Computed values

Calculations on LaMgZn (P6̄2m) with PBEsol with the coupling to phonons yield a linear specific heat coefficient of 9.62 mJ/(mol K²).
Calculations on TaRu₃H (Pm3̄m) with PBEsol with the coupling to phonons yield a linear specific heat coefficient of 15.41 mJ/(mol K²).
Calculations on YZn₅ (P6/mmm) with PBEsol with the coupling to phonons yield a linear specific heat coefficient of 6.38 mJ/(mol K²).
Calculations on ThPb3 (Pm-3m) with PBEsol with the coupling to phonons yield a linear specific heat coefficient of 14.47 mJ/(mol K²).